Calculated properties

1. HfO2(001) (monoclinic, fluorinated, bridging F: 7.6 nm⁻²), C atom (bonded to 3 H and Si; one of 5 alike) of intact adsorbed SiMe3(NHSiMe3), 0.95 nm⁻² coverage: PBEsol ΔSCF on r2SCAN+rVV10 geometries (remark: its lab check passed, but had no case like this; one of several forms of this termination; the surface is metastable, as it has a lower form) C 1s core-level binding energy (CLBE, from the surface's pre-adsorption vacuum level, aligned to one measured peak) 289.72 eV